With hybrid DFT (HSE06), we obtain for a substitutional lanthanum impurity at the scandium site (La_Sc) in BiScO3 (R3c) (1 in 6) a calculated widest DOS gap near the Fermi level EF of 3.830 eV and a calculated occupied-unoccupied gap of 3.830 eV. With DFT (PBEsol), we obtain for a neutral interstitial hydrogen atom (H_i) in Re2C (P6_3/mmc) (24-atom cell) a density of states within about 0.4 eV of the Fermi energy of 0.244 states/eV per atom.